Within DFT (r2SCAN), substitutional germanium on the zirconium site (Ge_{Zr}) in ordered Hf₀.₅Zr₀.₅O₂ (P2₁, #4) (an ordered alloy) is found to have a distance from the Ge atom to its nearest neighbour, O (charge -2) of 2.00 Å and a displacement of the Ge atom from the lattice site (charge -2) of 0.23 Å.